tetragonal Sr₈CoIrAu₂ (I4/mmm) was studied in DFT-LDA (remark: doubtful: it includes the strain energy of another functional's geometry), where its enthalpy of mixing ΔH_mix from the P4/mmm end members Sr₄IrAu and Sr₄CoAu equals 0.393 meV atom⁻¹.